Computed values

CdPb2SnS4 (C2/m) was studied in DFT-PBEsol, where its lowest ω_opt(Γ) (< 0 if imaginary) equals 51.74 cm-1.
In2Al2P3Sb (R3m) was studied in MACE-MPA-0 (machine-learned potential), where its mean atomic volume equals 25.4 Å³/atom.
Mg2MnPN4 (Fmm2) was studied in MACE-MPA-0 (machine-learned potential), where its bulk modulus B equals 157 GPa.
Within DFT (LDA), Y2CoPt (P4/mmm) is found to have a net magnetization of 0.04 μB/atom.